Calculated properties

[RPBE//r2SCAN+rVV10] clean GaAs(001)-β2(2×4), neutral Ge atom on Ga's site, 2.55 nm² cell (remark: r2SCAN+rVV10 missed its lab check; includes a rearrangement of the surface): segregation energy from the sixth atomic layer to the second atomic layer (a fourfold site), negative if favourable = -0.27 eV, ΔE_seg (L6 → L4), <0 favourable = -0.18 eV